Calculated properties

- InSn [C2/m]: optB88-vdW (remark: doubtful: it includes the strain energy of another functional's geometry) E$_{form}$ 0.1 eV/atom
- Cd$_{2}$Zn$_{4}$Se$_{3}$Te$_{3}$ [P3m1, No. 156]: r²SCAN unit cell dimension a 4.270 angstrom, length of lattice vector c 21.05 angstrom
- YAg$_{2}$ [I4/mmm, No. 139], Ta$_\text{Y}$, site fraction 1/9: DFT-LDA substitutional energy 2.6 eV
- BiSb [R3m], (11-20) surface, 11.2 Å film: GGA-PBE mean nearest-neighbor separation 2.930 angstrom, vertical distance between the film's topmost and bottommost nuclei 8.680 angstrom, shortest interatomic distance d$_{min}$ 2.833 angstrom
- Nb2Sn2S5Se3 [Cm]: rev-vdW-DF2 average distance between Nb and its 6 nearest neighbours 2.534 angstrom
- AgP2VSe6 [C2], sheet, 2 layers: PBE+D3(BJ) EA 4.8 eV
- NbMo [Cmmm, No. 65]: r²SCAN average volume per atom 17 Å^3/atom
- NbWMoS$_{6}$ [Cm, No. 8], nanosheet, layer number N = 1: rev-vdW-DF2 density of electronic states g(E) within roughly 0.2 eV on either side of the Fermi level 0.340 states/eV per atom
- AuCuAl$_{4}$ [I422, No. 97], Cu$_\text{Au}^{×}$, relative to the pure elements, supercell of 24 atoms: GGA-PBE (remark: doubtful: it includes the strain energy of another functional's geometry) formation energy -0.1 eV
- zirconium monosulfide [Pmmn, No. 59], Hf$_\text{Zr}$, 12.5% Hf doping, +1% biaxial strain in the (100) plane: GFN1-xTB (tight binding) (remark: doubtful: it relaxed to a cell whose proportions differ from the given one's by over 8%) density of electronic states g(E) within roughly 0.4 eV on either side of the Fermi level 3.044 states/eV per atom
- Ti$_{2}$GeSi$_{3}$ [C2, No. 5], V$_\text{Ti}^{×}$ (next to 2 Ge and 8 Si), 36 atoms per supercell: GGA-PBEsol average outward displacement of the defect's nearest neighbors -0.040 angstrom, maximum host-atom displacement 0.180 angstrom
- BaSrSnTiO$_{6}$ [Pmmm, No. 47]: HSEsol (remark: doubtful: the step to a band edge, which was taken from another method's bands, may not hold here) calculated band gap 4.2 eV
- CaFCl, nanosheet: GGA-PBE unit cell dimension a 3.957 angstrom, out-of-plane distance between the outermost atoms 11.18 angstrom
- Fe3Al [Fm-3m], In substituting for Al, 1 in 8: r²SCAN (remark: doubtful: it includes the strain energy of another functional's geometry) substitutional energy 1.5 eV
- Mg$_{2}$CdO$_{3}$ [C2/m, No. 12], (100) surface, t$_{film}$ = 19.8 Å: revPBE calculated band gap 1.9 eV
- Sc$_{3}$AlN$_{4}$ [R$\bar{3}$m, No. 166], (11$\bar{2}$0) surface, t$_{film}$ = 4.6 Å: optB88-vdW (remark: doubtful: the gap is so narrow that the bands may be crossed or inverted) calculated band gap 0.1 eV